Calculated properties

crystal; space group; theory; formation energy [eV per atom]; measured
Ag₁₅Al₈B₈Se₃₂Br; P2, monoclinic; r²SCANh; -0.44; -
Lu₂Co₂I; P6₃/mmc, hexagonal; r2SCAN; -0.55; -
VCu₅Sn₂; Pm, monoclinic; HSE06; -0.04; -
ZnIn₂Ge₃O₁₀; Amm2, orthorhombic; r2SCAN; -1.70; -
Ba₂Mo₂O₄(OH)F₇; P1̄, triclinic; r2SCAN; -2.91; -
RhSiP; Pmn21; r2SCAN; -0.57; -
CuMgHgAlTe₄; I4̄, tetragonal; r2SCAN; -0.52; -
Rb₂CrO₄; Fddd, orthorhombic; r²SCAN+U; -2.05; Rb2CrO4 (Pnma): formation enthalpy -338 kcal/mol (298 K)
Fe₉Al; P4/mmm, tetragonal; r2SCAN; -0.05; -
Cs₂Ga₂Te₅; C2/c, monoclinic; PBEsol; -0.62; -
spinel CoV₂O₄; -; r2SCAN; -2.26; -
HgMoO₄; C2/c, monoclinic; r²SCAN+U; -1.49; -
ZnGe2O5; P21/c; r2SCAN; -1.68; -
Ti₂CuHg; P4mm, tetragonal; r2SCAN; -0.11; -
Na2ZnSiTe4; I-4; r²SCAN+rVV10; -0.59; -
TeS; P3₂21, trigonal; r²SCAN+rVV10; 0.05; -
Zr₃TaC₄; Cmmm, orthorhombic; r2SCAN; -0.96; -
Bi₂Cr₅O₁₈; P1, triclinic; r²SCAN+rVV10; -1.67; -
Na8Al6H2Si6O27; P1; r2SCAN; -2.72; -
CdSn₃O₇; P1̄, triclinic; HSE06; -1.52; -
HgCd₂F₆; Immm, orthorhombic; r²SCAN+rVV10; -2.24; -
YAgTe₂; P3m1, trigonal; r²SCAN+rVV10; -1.05; -
Zn₂Ni₁₁O₁₃; Immm, orthorhombic; r²SCAN+U; -1.29; -
Ta₁₁W₅Pb; P4/nmm, tetragonal; r²SCAN+rVV10; -0.02; -
InIrO₄; Cmmm, orthorhombic; r2SCAN; -1.22; -
Ni₈Cu₃Ga₄Ge₄; Amm2, orthorhombic; r2SCAN; -0.20; -
YIr3; R-3m; r2SCAN; -0.65; -
Zn₁₅Ti₁₆OsO₄₈; R3, rhombohedral; r²SCANh; -2.64; -
Zn₄(NH₂)(OH)₂F₅; Pm, monoclinic; HSE06; -1.65; -
Sc₃Zr₃Ni₂H; Cm, monoclinic; r2SCAN; -0.31; -
KTl₃V₂Sb₂O₁₂; Pm, monoclinic; r²SCAN+rVV10; -1.87; -
Cu₂CdSnTe₃Se; Cm, monoclinic; r²SCANh; -0.36; -